a free-standing (111) film of 6 cation layers cut from polar orthorhombic (Pca21) HfO2, polar axis c, with 1 × (OH⁻ added on the positive face and H⁺ added on the negative face), doped with 1 Si for Hf per 45 Å² cell, dopants in the outermost cation layer at the polarization's positive face; PBEsol on r²SCAN+rVV10 geometries (remark: not checked against measurements); E_sol (α-cristobalite in, m-HfO2 out) 0.793 eV per Si
a free-standing (111) film of 6 cation layers cut from polar orthorhombic (Pca21) Hf0.5Zr0.5O2, polar axis c, Hf and Zr in alternate planes, 1×2 cell, with 2 × (OH⁻ added on the positive face and H⁺ added on the negative face), doped with 1 Si for Hf per 91 Å² cell, dopants in the outermost cation layer at the polarization's positive face; LDA on r²SCAN+rVV10 geometries (remark: not checked against measurements; includes a lasting rearrangement of the host); E_sol (α-cristobalite in, m-HfO2 out) 0.303 eV per Si